Computed values

Q: What does SevenNet-l3i5 (machine-learned potential) give for the (110) TiWNi2 surface (P4/mmm) (7.5 Å thick film)?
A: The surface energy γ is 1.86 J/m².

Q: What does GFN1-xTB (tight binding) give for InGa2As3 (Cm)?
A: The cell volume per atom is 24.4 Å3/atom.

Q: What does HSE06@PBE give for the (11-20) MgZnTe2 surface (P3m1) (6.6 Å thick film)?
A: The E_vac − E_CBM is 3.03 eV.

Q: What does DFT (PBEsol) give for the (100) Cs2S3 surface (Cmc21) (7.6 Å thick film)?
A: The valence band maximum below the vacuum level is 4.28 eV.

Q: What does PET-OMAD-S (machine-learned potential) give for Mg2Zn2SeTe3 (Pm)?
A: The bulk modulus B is 42 GPa.

Q: What does DFT (PBEsol) give for the (100) Mg6SiSnGe surface (Imm2) (9.2 Å thick film) (remark: doubtful: it includes the strain energy of another functional's geometry)?
A: The surface energy γ is 0.74 J/m².

Q: What does PBE+D3(BJ) give for BiSb3SeSTe4 (Cm)?
A: The cell volume per atom is 29.7 Å3/atom.

Q: What does DFT (PBE) give for Pr2TiAlO6 (R-3)?
A: The isotropic aggregate VP is 6.113 km s⁻¹, the shear sound speed (polycrystalline) is 3.231 km s⁻¹ and the elastic Debye temperature θD is 476.1 K.